First-principles data

diindium tritelluride (In$_{2}$Te$_{3}$), atomically thin sheet; DFT-r2SCAN; density of states within about 0.2 eV of the Fermi level: 0.256 states/eV per atom